Computed values

| crystal | space group | system | theory | result |
|---|---|---|---|---|
| ordered Sr0.5Ca0.5RuO3 | P4/mmm, no. 123 | - | SCAN | computed band gap 0.00 eV |
| Nb3V | Cmcm, no. 63 | uniaxially strained by -1% along [001] | SevenNet-0 (machine-learned potential) | energy relative to the unstrained cell 0.458 meV/atom; uniaxial stress, positive in tension -0.847 GPa |